Computed values

Crystal; Symmetry; System; Theory; Result
CsK5Sb2; P3m1; -; LDA; "shear modulus (Hill average) 7.95 GPa; Young's modulus (Hill average) 20.60 GPa; elastic constant C11 30.68 GPa; elastic constant C12 14.30 GPa; elastic constant C13 6.61 GPa"
MgZn2Hg2Te5; Cm; -; PET-OMat-S (machine-learned potential); "shear modulus (Hill average) 16.03 GPa; Young's modulus (Hill average) 41.95 GPa; Poisson's ratio (Hill average) 0.308; longitudinal speed of sound in a polycrystal 3.115 km/s; transverse speed of sound in a polycrystal 1.641 km/s; elastic Debye temperature 169.8 K"
Pb2LaBiO6; C2/m; at the lattice parameters of Ba2LaBiO6; SevenNet-0 (machine-learned potential); "shear modulus (Hill average) 28.96 GPa; Young's modulus (Hill average) 77.32 GPa; Poisson's ratio (Hill average) 0.335; longitudinal speed of sound in a polycrystal 3.797 km/s; transverse speed of sound in a polycrystal 1.891 km/s; elastic Debye temperature 242.8 K"
Pd4Co4Si3Ge; I4mm; -; PET-OMat-S (machine-learned potential); "shear modulus (Hill average) 55.95 GPa; Young's modulus (Hill average) 151.4 GPa; elastic constant C11 264.8 GPa; elastic constant C12 75.09 GPa; elastic constant C13 154.9 GPa; elastic constant C33 276.2 GPa"
RuNi3Pt2; P3m1; -; PET-OMat-S (machine-learned potential); "shear modulus (Hill average) 91.17 GPa; Young's modulus (Hill average) 241.2 GPa; elastic constant C11 395.5 GPa; elastic constant C12 176.3 GPa; elastic constant C13 138.4 GPa; elastic constant C33 355.5 GPa"
Bi2SbS4; Imma; -; PET-OMat-S (machine-learned potential); "shear modulus (Hill average) 18.03 GPa; Young's modulus (Hill average) 47.97 GPa; Poisson's ratio (Hill average) 0.330; longitudinal speed of sound in a polycrystal 3.488 km/s; transverse speed of sound in a polycrystal 1.757 km/s; elastic Debye temperature 195.2 K"
Zr2PdPtGe2; Pmc2_1; -; MACE-MPA-0 (machine-learned potential); "shear modulus (Hill average) 78.01 GPa; Young's modulus (Hill average) 201.7 GPa; Poisson's ratio (Hill average) 0.293; longitudinal speed of sound in a polycrystal 5.152 km/s; transverse speed of sound in a polycrystal 2.788 km/s; elastic Debye temperature 357.8 K"
TaAgGa2; P4/mmm; -; PET-OMat-S (machine-learned potential); "shear modulus (Hill average) 45.73 GPa; Young's modulus (Hill average) 122.4 GPa; elastic constant C11 162.4 GPa; elastic constant C12 114.9 GPa; elastic constant C13 101.6 GPa; elastic constant C33 172.6 GPa"